First-principles data

| crystal | case | functional | remark | segregation energy from the film's middle (negative if favorable) [eV per Hf] |
|---|---|---|---|---|
| unsupported 6-cation-layer ZrO₂ (101) slab cleaved from the tetragonal P42/nmc phase | indexed on a 3.6 × 3.6 × 5.2 Å cell, clean surfaces, 1 Hf substituting for Zr per 45 Å² cell, dopants in the surface cation layer | r2SCAN+rVV10 | this method missed its lab check | 0.112 |